Computed values

Mn3Ge (P6_3/mmc, hexagonal), (10-11) surface, film thickness 12.0 Å / HISS / calculated energy band gap: 0.00 eV [lab value: bulk Mn3Ge (phase not stated): band gap = 0 eV (a metal, no gap)]
Ba2YSnO6 (Fm-3m, cubic), point defect S_O, 1 of 18 replaced / r²SCAN / density of states within about 0.4 eV of the Fermi energy: 0.486 states/eV per atom
Rb2CaZn2S4 (C2/m, monoclinic) / SevenNet-0 (machine-learned potential) / atomic volume: 25.9 Å^3/atom
La5NS4 (I4/mmm), (110) surface, 5.7 Å film / HISS / work function: 1.95 eV